tetragonal VRh$_{6}$Al (space group P4/mmm), neutral interstitial H, 32-atom supercell, elemental reference states | PBEsol | formation energy: -0.2 eV
tetragonal lithium phosphate (space group I$\bar{4}$2m) | LDA | mean electron effective mass: 0.64 m_e
orthorhombic SrPtAuAl$_{5}$ (space group Imm2) | r2SCAN | volume: 19 Å³/atom
LaNiSi$_{2}$, thin (11$\bar{2}$0)-oriented layer, film thickness ~8 Å, plane indexed on the ordered lattice, Nd replacing the outermost La atoms | PBEsol | work function: 3.8 eV
trigonal HfNb$_{2}$V$_{3}$N$_{6}$ (space group P3m1), neutral Hf on the Nb site (site 2 of 2), 48-atom supercell, elemental reference states | HSE06 (remark: doubtful: it includes the strain energy of another functional's geometry) | formation energy: -0.5 eV
InGa2BAs4 (space group R3m) | HSE03 | calculated band gap: 0.0 eV
triclinic Ga$_{2}$NP (space group P1), S substituting for P (site 2 of 2), 1 out of 8 | HSE06 (remark: doubtful: it includes the strain energy of another functional's geometry) | substitution energy: 0.3 eV
monoclinic Cd$_{2}$ZnS$_{2}$Te(010) surface (space group Cm), film 4.1 angstroms in thickness | HSE06 | surface energy: 0.2 J/m2